{"compound": "cubic FeGaMnV", "space_group": "F-43m, #216", "method": "DFT-r2SCAN", "remark": "doubtful", "polycrystalline transverse sound velocity [km/s]": 2.305, "θD from elastic constants [K]": 325.9}